formula & symmetry & case & method & remark & binding energy (positive for attraction) [eV] \\
\hline
Ru & P6$_3$/mmc, hexagonal & interstitial H paired with F sitting off-centre in the Ru vacancy, supercell: 96 sites, separation: 3.55 Å, shared host neighbors: none, Ru neighbors: 3 for F, 6 for H & RPBE on rescaled r2SCAN geometries & not checked against measurements; may include binding to the vacancy beside F; the interaction reaches far, so further shells and periodic images may matter & 0.064 \\
cubic Cu & Fm3̄m & interstitial N paired with Rh substituting for Cu, 3.09 Å pair in a 108-site cell, 3 host atoms common to both first shells, N–Cu coordination number 6 & r2SCAN & not checked against measurements & -0.058 \\
cubic Mo & Im3̄m & interstitial N paired with Ru substituting for Mo, 3.55 Å pair in a 108-site cell, 2 host atoms common to both first shells, N–Mo coordination number 6 & RPBE on rescaled r2SCAN geometries & not checked against measurements; the interaction reaches far, so further shells and periodic images may matter & 0.079 \\
orthorhombic NiSi (nickel silicide) & Pnma & pair of off-center substitutional C atoms on Ni sites, MnP structure type, 96-site cell, pair separation 3.61 Å (site separation 2.69 Å), no common host neighbour, each C with 4 Si and 1 Ni neighbours & PBEsol on rescaled r2SCAN geometries & not checked against measurements; may include binding to the vacancy beside C; the interaction reaches far, so further shells and periodic images may matter & 0.042 \\